DFT results

Task: estimate the DFT-r2SCAN result for a phosphorus interstitial defect (P_i) in WSi2 (I4/mmm) (phosphorus in its most stable position, adjacent to 4 Si and 3 W, off-site displacement of host Si, uptake from PH3 with H2 evolution) (remark: not checked against measurements).
Answer: solution energy E_sol excluding zero-point energy 6.64 eV and ZPE-corrected solution energy 6.47 eV